Calculated properties

In2Sc3N5 [R3m] by GGA-PBEsol -> hole mass (harmonic mean over directions) 0.466 m_e
TaNiGa2 [P4/mmm, #123] by GGA-PBEsol -> formation energy -0.3 eV/atom
BaCa3Ge4O12 [Pm, #6], ε_biax = -3.6% in the (100) plane by PET-OMat-S (machine-learned potential) -> volume 11 Å³/atom
Ti4Mn [I4/m, #87] by r²SCAN -> volume 16 Å³/atom
Ti2Pd7 [C2/m] by EAM (force field) -> bulk modulus 159 GPa
C10H10O4S2 [P-1, #2] by MGGAC (remark: doubtful) -> mean electron effective mass 1.74 m_e
Mg2MnIBr5 [Cm, #8], magnetic moments reversed on every other (010) plane by r²SCAN -> net magnetic moment 0.0 μB/atom
CsCl-type uranium monobismuthide by HSE03 -> computed band gap 0.0 eV
Ti3VAl2N2 [P-3m1], P-3m1 order with 0% unlike pairs by PBEsol+DMFT -> largest lasting moment of a d shell in the paramagnet 0.185 μB, largest instantaneous moment of a d shell 1.854 μB, mass enhancement of the quasiparticles 1.201
Ba2GaNbO6 [P4/mmm, #123], uniaxial strain ∥ [100]: -2.4%, transverse dimensions constant by HSE (remark: doubtful) -> mean electron effective mass 0.43 m_e
RaAgSCl [P4/nmm] by PET-MAD-S 1.6 (machine-learned potential) -> elastic constant C44 1.64 GPa, Poisson's ratio (Hill average) 0.443, longitudinal speed of sound in a polycrystal 2.816 km/s, transverse speed of sound in a polycrystal 0.902 km/s, elastic Debye temperature 101.6 K
AgCuSnTe3 [P2_1/m, #11], -0.8% [100] uniaxial strain by SevenNet-l3i5 (machine-learned potential) -> energy relative to the unstrained cell 0.291 meV/atom, uniaxial stress, positive in tension -0.372 GPa